BEEF-vdW gives a (110)-oriented Ga$_3$Fe$_7$ surface (C2/m) (10.5 Å film) a N(E) within ~0.2 eV of E$_F$ of 0.734 states/eV per atom and a largest atomic spin magnetic moment of 2.762 μB.
HSE06 hybrid DFT gives a (010) film of NbMo4 (about 9 Å thick ({110} on the underlying cubic axes), with Re for the outermost Mo) a N(E) within ~0.2 eV of E$_F$ of 0.637 states/eV per atom.
HSEsol gives a (10$\bar{1}$0)-oriented CuNiSr$_2$ surface (P6$_3$/mmc) (7.2 Å film) (remark: doubtful) a N(E) within ~0.2 eV of E$_F$ of 0.715 states/eV per atom.
r²SCAN+rVV10 predicts that a (111)-oriented Cu3Au-type Ir$_3$Ti surface (4.4 Å film) (remark: doubtful) has a N(E) within ~0.2 eV of E$_F$ of 0.663 states/eV per atom.
HSE06 hybrid DFT predicts that the (11-20) surface of Au3Ag2In (P-6m2) (8.9 Å film) has a N(E) within ~0.2 eV of E$_F$ of 0.289 states/eV per atom.
r2SCAN meta-GGA predicts that a (010)-oriented In$_6$Mg$_5$Sr surface (Cmmm) (21.2 Å film) (remark: doubtful) has a N(E) within ~0.2 eV of E$_F$ of 0.466 states/eV per atom.
HSE06 hybrid DFT gives the (100) surface of CaMn2NP (Cmcm) (5.3 Å film) a N(E) within ~0.2 eV of E$_F$ of 0.273 states/eV per atom, a spin polarization near the Fermi level of 36.54 % and a largest atomic spin magnetic moment of 3.345 μB.
WC predicts that a film with its surfaces parallel to the (0001) planes of In$_3$Rh$_2$ (about 11 Å thick) has a N(E) within ~0.2 eV of E$_F$ of 0.548 states/eV per atom.
HISS predicts that a film with its surfaces parallel to the (111) planes of Pb$_3$Yb (about 8 Å thick, with Pd for the outermost Pb) (remark: doubtful) has a N(E) within ~0.2 eV of E$_F$ of 0.345 states/eV per atom.
HSE06 hybrid DFT predicts that a (001)-oriented Al$_2$NiLu surface (Cmcm) (13.5 Å film) has a N(E) within ~0.2 eV of E$_F$ of 0.389 states/eV per atom.
r2SCAN meta-GGA predicts that a (100)-oriented CuO surface (I4/m) (3.4 Å film) has a N(E) within ~0.2 eV of E$_F$ of 0.610 states/eV per atom.
DFT (PBEsol) gives the (100) surface of Sc2Ti2Ge2N (I4/mmm) (6.0 Å film) a N(E) within ~0.2 eV of E$_F$ of 1.020 states/eV per atom.
HSE06 hybrid DFT predicts that the (101) surface of VRh (P4/mmm) (6.5 Å film) has a N(E) within ~0.2 eV of E$_F$ of 0.725 states/eV per atom.
HSE06 hybrid DFT gives a (100)-oriented MnCuSrGe$_2$ surface (I$\bar{4}$m2) (4.2 Å film) a N(E) within ~0.2 eV of E$_F$ of 0.256 states/eV per atom, a spin polarization near the Fermi level of 96.68 % and a largest atomic spin magnetic moment of 4.152 μB.
DFT (PBEsol) gives the (101) surface of BaIr2Sn2 (I4/mmm) (12.5 Å film) a N(E) within ~0.2 eV of E$_F$ of 0.537 states/eV per atom.
BEEF-vdW gives a (001)-oriented Zn$_6$AuPt$_2$ surface (C2/m) (15.7 Å film) a N(E) within ~0.2 eV of E$_F$ of 0.236 states/eV per atom.